Pb2ZnSeTe2 [I4mm] by PBE → formation energy -0.32 eV/atom
WMoO$_6$ [P4/n], +1.5% biaxial strain parallel to (001) by SevenNet-l3i5 (machine-learned potential) → volume 14.7 Å³/atom
BaSrZrTiO6 [P4/nmm] by PBEsol → highest zone-centre vibration of the computed cell 815.3 cm⁻¹, energy relative to the F-43m order -4.141 meV/atom
AgCrTe$_2$ [P-3m1] by PET-OMat-S (machine-learned potential) (remark: without LO-TO splitting) → highest zone-center phonon 186 cm-1
WC [R3m], -1.2% biaxial strain parallel to (0001) by rev-vdW-DF2 → density of states within about 0.2 eV of the Fermi level 0.398 states/eV per atom, mean Fermi velocity 4.519 10⁵ m/s, energy relative to the unstrained cell 6.610 meV/atom, mean in-plane stress, positive in tension -8.681 GPa
SbAlP$_2$ [P-4m2] by PBE → volume 25.3 Å³/atom
InGaTe$_2$ [P4/mmm] by r2SCAN+D3(BJ) → volume 27.4 Å³/atom
InAlPAs [R3m], applied [1-100]–[0001] shear of +6.75% by MACE-MPA-0 (machine-learned potential) (remark: without LO-TO splitting) → highest zone-center phonon 369 cm-1
GaAlAsSb [P3m1] by MACE-MPA-0 (machine-learned potential) → volume 26.4 Å³/atom
InGa$_3$Se$_3$S [P3m1] by vdW-DF-cx → hole mass (harmonic mean over directions) 0.188 m_e
HfZrGeSiSe8 [I-4] by PBE → formation energy -0.63 eV/atom
K$_2$SnGeCl$_6$ [Pm], -0.75% biaxial strain parallel to (100) by PBEsol → calculated band gap 2.78 eV
natroxalate (CNaO2), -1% [010] uniaxial strain by WC → electron effective mass 3.36 m_e
rock-salt TlCl by revPBE → calculated band gap 2.40 eV [measured: TlCl (cubic, Pm-3m): band gap = 3.2 eV]
InCu$_3$O$_2$ [R-3m], under 7.5 GPa pressure by r²SCAN → density of states within about 0.2 eV of the Fermi level 0.112 states/eV per atom
SnPbZr$_2$O$_6$ [P4/mmm] by PBE → elastic constant C33 295.4 GPa, elastic constant C44 58.38 GPa, Poisson's ratio (Hill average) 0.295, longitudinal speed of sound in a polycrystal 6.103 km/s, transverse speed of sound in a polycrystal 3.289 km/s, elastic Debye temperature 447.2 K